First-principles data

| Formula | Symmetry | System | Method | Remark | Result |
|---|---|---|---|---|---|
| Ir(Me-amd)(CO)₂(g) + N₂H₄(g) → Ir(NH₂NH)(CO)₂(g) + HMe-amd(g) | - | HMe-amd: N,N'-dimethylacetamidine, Me-amd: N,N'-dimethylacetamidinate | ωB97X-D3(BJ) | - | ΔSr(T = 298 K, P = 1 bar) 13.9 J/(mol K) |
| the reaction Rh(hfac)(CO)2* → Rh(hfac)(CO)* + CO* on Rh(211) precovered with 5.6 Al per nm² | - | 1.78 nm² cell, hfac: hexafluoroacetylacetonate | rev-vdW-DF2 | this method missed its lab check on clean surfaces' barriers; it may split as it lands | barrier height from the adsorbed reactant to the transition state 0.25 eV |
| wurtzite GaN | P63mc | Cd on Ga's site next to interstitial Be, charge +1, C1 but nearly Cs symmetry, local vibrational mode: the 2nd highest of 7 | r2SCAN meta-GGA | - | kinetic energy distribution (KED) fraction for the Be atom in the defect 0.56; modal KE fraction (N neighbour, 1.67 Å from defect Be) 0.14; modal KE fraction (N neighbour, 1.68 Å from defect Be) 0.13; angle between the c axis and the displacement of the defect Be atom 90 degrees |
| adsorption structure of AsH₃ on bare, non-hydroxylated β-Si₃N₄(0001) | - | non-dissociative adsorption, θ = 0.67 nm⁻² | r2SCAN+rVV10 | the surface is metastable, as it has a lower form; at best metastable, as a reacted form is lower in r2SCAN+rVV10 | deformation energy of the substrate 0.31 eV; adsorbate deformation energy 0.23 eV; E_int between the deformed adsorbate and surface -2.10 eV; nonlocal vdW term of the adsorption energy -0.21 eV; change in vibrational zero-point energy (ZPE) due to adsorption 0.11 eV; maximum harmonic frequency of the adsorbate 2363 1/cm |
| the gas-phase reaction CH3C(CH3)NCHCH2 → CH3C(CH3)N + CH2CH | - | - | RPBE//PBE0-D3(BJ) | not checked against measurements | ΔH_rxn at 298 K 327.1 kJ/mol |
| amorphous Ga-Zn oxide (Ga:Zn = 2:1) | - | O atom (of those within 4 Å) whose 1s level changes most at an O vacancy holding one H (charge +1) | r2SCAN meta-GGA | such values missed their lab check; a learned potential made the glass; some sites include a lasting rearrangement of the glass | ¹⁷O NMR quadrupolar coupling magnitude abs(C_Q), averaged over 25 sites 4.97 MHz; smallest absolute ¹⁷O quadrupole coupling constant C_Q among 25 sites 2.45 MHz; 25-site maximum of the magnitude of C_Q = eQV_zz/h for O-17 6.46 MHz; 1σ dispersion in the magnitude of C_Q (e²qQ/h) for ¹⁷O over 25 sites 1.14 MHz; ¹⁷O C_Q magnitude (mean of the 7 sites with 2 Ga and 1 Zn neighbors) 5.42 MHz; ¹⁷O C_Q magnitude (mean of the 3 sites with 2 Ga and 2 Zn neighbors) 2.76 MHz |
| amorphous In-Ga-Zn-O (In:Ga:Zn = 2:3:1) | - | O atom (neighbours Ga at 1.84 Å (which has 4 O), Ga at 1.97 Å (4 O), In at 2.20 Å (5 O), In at 2.29 Å (6 O)), undefected host, quenched structure no. 6, broadening width 1 eV, energies corrected to reproduce the experimental peak in ZnO | r2SCAN with half a core hole | such values missed their lab check; a learned potential made the glass | oxygen K-edge photoabsorption onset (defined by σ reaching 0.25 Mb) 532.74 eV; intensity-weighted mean energy of the O K-edge absorption (528–548 eV) 538.85 eV; O K-edge NEXAFS peak position (1st of 3) 534.5 eV; energy of the 2nd of 3 maxima in the oxygen K-edge X-ray absorption spectrum 537.4 eV; energy position of peak 3 of 3 in the O K-edge absorption spectrum 542.6 eV |
| Sb substituting for Si at the coincidence interface of C54 TiSi₂(001) with two sheets of graphene | - | 1 solute per 0.59 nm², 1:4 surface-cell match, 0.1° rotation, graphene strained -2.8% and -3.4%, a < b < c setting | RPBE+D4 | the same calculation in r2SCAN missed its lab check; an idealized interface, with no sites tried inside the graphene; the fracture surfaces are metastable | Rice-Wang strengthening potency per solute atom for solute remaining on graphene after fracture (negative for an embrittler) 4.55 eV |